{"compound": "diffusion of the interstitial F along the (114)[1-10] symmetric tilt grain boundary in C11b WSi2", "method": "GGA-PBEsol", "remark": "not checked against measurements; some host atoms leave their sites in the lowest form", "segregation energy referenced to the identical defect in bulk WSi2 (negative values favor segregation) [eV]": -3.30}